DFT results

crystal	symmetry	system	functional	remark	terrace-to-step segregation energy (lowest-energy site on each, positive for enrichment at steps) [eV]	change in step energy per unit length on moving Co from the terrace to the step [meV/Å]	base-10 logarithm of the occupation of the most favourable step site relative to the most favourable terrace site (dilute Boltzmann approximation, 25 °C)	base-10 logarithm of the occupation of the most favourable step site relative to the most favourable terrace site (dilute Boltzmann approximation, 200 °C)	base-10 logarithm of the occupation of the most favourable step site relative to the most favourable terrace site (dilute Boltzmann approximation, 400 °C)
elemental rhodium	Fm-3m, no. 225	foreign Co atom on the (111) crystal face, unreconstructed, with the B step (close-packed, with a triangular microfacet), on the vicinal (332) surface with terraces 12.3 Å wide, one Co per 8.0 Å of step	RPBE on rescaled PBEsol geometries	the same calculation in r2SCAN+rVV10 missed its lab check	0.10	-13	1.7	1.1	0.8